Simulation summary

Crystal & System & Theory & d$_{TS}$(Cl–Si) of the bond formed in the reaction [angstrom] & Si–Cl separation at the saddle point for the bond that breaks [angstrom] & TS imaginary frequency (lower bound) [cm⁻¹] & ΔE$_{ZPE}$ of the transition state with respect to the isolated reactants [eV] \\
\hline
Si(100)-2×1:Cl, with a single Cl on every dimer atom & reaction MoCl5 → MoCl4(Cl)* + Cl* (in which the surface's Si-Cl bond parts, with what it took from the surface in brackets), 1.18 nm² cell & r²SCAN+rVV10 & 2.64 & 2.25 & 85 & 0.01 \\